rutile SnO2 (space group P4_2/mnm), Os at the Sn position (OsSn), ground-state structure at each charge state q
functional: HSE06
remark: the supercell may bias an open shell's anisotropy; not checked against measurements
strain derivative of the formation energy in charge state 0 under tensile biaxial strain in the (001) plane: 86 meV/%
strain coefficient of the formation energy for uniaxial stress along [100], tension positive, charge state q = 0: 18 meV/%

cubic Sc2O3 (space group Ia-3), N on O's site next to Zr on Sc's site, in its lowest form at each charge
functional: r2SCAN
remark: the supercell may bias an open shell's anisotropy; not checked against measurements
lower bound over defect orientations of the formation energy change per unit tensile biaxial strain in the (001) plane, charge +1, Fermi level at VBM: -70 meV/%
max. slope of formation energy vs. (001) biaxial tensile strain across orientational variants of the defect, q = +1, EF = VBM: -34 meV/%
lowest slope of formation energy vs. tensile strain among defect orientations, uniaxial stress along [110], charge +1, Fermi level at the valence band maximum: -35 meV/%
upper limit over orientations of the formation energy vs. tensile strain slope, uniaxial stress along [110], charge +1, Fermi energy at the valence band edge: -11 meV/%

zircon-type HfSiO4, La at the Hf position paired with Ti at the Hf position (LaHf–TiHf), ground-state structure at each charge state q
functional: DD-r2SCAN
remark: the supercell may bias an open shell's anisotropy; not checked against measurements
linear strain dependence of the formation energy under in-plane biaxial tension on (001), defect charge +1, Fermi level pinned at the valence band edge: -162 meV/%
lowest slope of formation energy vs. tensile strain among defect orientations, uniaxial stress along [100], charge +1, Fermi level at the valence band maximum: -82 meV/%
upper limit over orientations of the formation energy vs. tensile strain slope, uniaxial stress along [100], charge +1, Fermi energy at the valence band edge: -71 meV/%

α-quartz SiO2 (space group P3_221), Al at the Si position paired with Al at the Si position (AlSi–AlSi), ground-state structure at each charge state q
functional: HSE06
remark: the supercell may bias an open shell's anisotropy; not checked against measurements
linear strain dependence of the formation energy under in-plane biaxial tension on (001), defect charge +1, Fermi level pinned at the valence band edge: -133 meV/%
lowest slope of formation energy vs. tensile strain among defect orientations, uniaxial stress along [100], charge +1, Fermi level at the valence band maximum: -85 meV/%
upper limit over orientations of the formation energy vs. tensile strain slope, uniaxial stress along [100], charge +1, Fermi energy at the valence band edge: -25 meV/%